Simulation summary

the reaction dmap* + N2H4* → Hdmap* + NH2NH* on Cu(111), Hdmap: 1-dimethylamino-2-propanol, dmap: 1-dimethylamino-2-propoxide
functional: rev-vdW-DF2
remark: not checked against measurements
ΔE_rxn (species adsorbed separately): 0.35 eV

hydroxylated (101) surface of α-cristobalite SiO₂, 4.9 OH nm⁻², all single silanols, reaction O-SiHCl2* + NH3 → O-SiHCl(NH2)* + HCl (co-reactant's ligand exchange; following O-H* + SiHCl3 → O-SiHCl2* + HCl; the grafted Si is bonded to one O of the surface), slab model with a 1.63 nm² lateral cell
functional: RPBE//r²SCAN+rVV10
remark: not checked against measurements
adsorption energy of the reactant before it reacts (negative values mean binding): -0.11 eV
energy change on going from the separated reactants to the separated products: 0.27 eV
reaction energy ΔE, separated reactants → separated products, at the most favorable site found: 0.17 eV
E_rxn with the gaseous product still adsorbed, relative to the separated reactants: 0.15 eV
product desorption energy: 0.12 eV

Sc_Al–O_N pair at the 180° (213̄0) domain wall in wurtzite AlN, IDB*, kink density 1 per 2.5 cells, wall displacement via kink migration, defect charge state q = +1, located at (0.333, 0.667, 0) and (0.667, 0.333, 0) in the non-polar reference (parent) cell, wall coverage one per 82 Å²
functional: PBEsol on r²SCAN+rVV10 geometries
remark: not checked against measurements; uncorrected for its images' field, which can attract the wall
energy barrier for the DW to step through the point defect, easy direction of motion: 0.363 eV
energy barrier for the domain wall to step through the defect in the harder direction: 0.364 eV
overall barrier to wall passage through the defect, lower-barrier direction: 1.212 eV
highest overall energy barrier for domain-wall motion past the defect in the harder direction: 1.222 eV

surface-fluorinated monoclinic HfO₂(1̄11) (F areal density 18.3 nm⁻²), one impact of a neutral 5 eV F atom, incident along the normal, on a line that passes 1.14 Å from F 1.0 Å above the top and 1.30 Å from Hf 0.5 Å below the top, slab at 0 K
functional: r²SCAN molecular dynamics
remark: the total energy wasn't well conserved; one trajectory, not a mean
largest recoil energy imparted to any one oxygen atom of the target: 1.41 eV
largest recoil energy imparted to any one hafnium atom of the target: 0.24 eV
largest recoil energy imparted to any one fluorine atom of the target: 1.37 eV

vacant Pd site on the Pd/Si-terminated (112̄1) facet of Pd₂Si (structure type Fe₂P), top atoms rearranged into the most stable geometry found in the bulk-terminated surface cell
functional: r2SCAN
remark: not checked against measurements; the crystal distorts easily, so it may depend on the cell; the path runs obliquely to this direction
TS imaginary frequency, magnitude, [112̄] direction: 2.5 THz

C14 Laves phase YRe₂, crystal structure from r2SCAN
functional: HSE06 + Boltzmann transport with a constant mean free path
remark: the same calculation in r2SCAN missed its lab check; the mean Hall coefficient's sign depends on the scattering that is assumed
ordinary Hall coefficient for B ∥ a and ωcτ ≪ 1 at 295 K (RH < 0 for electrons): -2.38 ×10⁻¹⁰ m³/C
low-field ordinary Hall coefficient RH at 295 K for B ∥ c: 1.47 ×10⁻¹⁰ m³/C
ordinary RH at 295 K (low-field limit, directional average, negative if electron-like): -1.10 ×10⁻¹⁰ m³/C

amorphous form of InGaZnO₄, O atom (neighbours In at 2.05 Å (which has 5 O), In at 2.06 Å (5 O), In at 2.19 Å (6 O)), sample 4, generated by quenching, no defect introduced, smeared by 1 eV, energy axis anchored to the peak position measured for ZnO
functional: r²SCAN with a full core hole
remark: not checked against measurements; a learned potential made the glass
peak absorption cross section at the oxygen K edge (1st peak out of 4): 0.88 Mb
O K-edge XANES peak height (absolute cross section, 2nd of 4 peaks): 0.78 Mb
O K-edge XANES intensity at the top of peak 3 of 4 (as a cross section): 0.61 Mb
O K-edge absorption cross section at the 4th of 4 peaks: 0.39 Mb

C in the asymmetric (8 9̄ 1 5)/(4 3̄ 1̄ 1̄5) boundary of a 86°-misoriented hcp Ru bicrystal, lowest-energy decoration found, 7.72 solute atoms per nm²
functional: r2SCAN
remark: the solute changed the boundary's structure; a lower structure may exist
minimum C-Ru distance: 1.94 Å
mean QTAIM charge of the C solute atoms: -0.80 e
Voronoi volume averaged over the carbon impurity atoms: 10.2 Å³

gas-phase reaction TeCl(SH) → TeCl + SH
functional: PBE0-D3(BJ)
length of the Te-S bond to the dissociating ligand before dissociation: 2.345 Å
summed Wiberg-Mayer bond order to the departing ligand: 1.07
relaxed force constant (1/compliance constant) of the scissile bond: 219 N/m
sum of Bader atomic charges over the leaving ligand in the reactant: -0.25 e
electronic dissociation energy to unrelaxed fragments: 258 kJ mol⁻¹

the second transition state in the aqueous cleavage of the B-N bond of B(OH)2-NHB(NH2)2 (a cluster model of boron nitride) by water, 3 further explicit waters, in pure water, associative path; at this point: 3 H transfers
functional: ωB97M-V/SMD//B3LYP-D4
WBI(B–N_leaving): 0.73
IAO partial charge of the central B: 0.85 e
net atomic charge of the leaving N from IAO population analysis: -0.86 e

gas-phase ion-pair dissociation e⁻ + C₅F₁₂ → CF₃CF₂CFCF₂CF₃⁺ (rearranged) + F⁻ + e⁻, parent molecule: perfluoropentane
functional: PBE0-D3(BJ)//ωB97X-D3(BJ)
remark: not checked against measurements
0 K thermochemical threshold energy: 10.79 eV

a shorted capacitor of tetragonal (P4mm) BaTiO3 (001) between RuO2-ended SrRuO3(001) electrodes, 17 cation planes thick, ending in BaO, cubic perovskite SrRuO3 strained to fit the film, abrupt single-domain model, with Pb in place of all the outermost cations at its top interface, polarized away from the top interface
functional: TASK on r²SCAN+rVV10 geometries
remark: not checked against measurements; a band edge is near the Fermi level in r2SCAN+rVV10, so carriers may spill into the film
out-of-plane electric field in the film (negative when opposite to the polarization): -2.4 MV/cm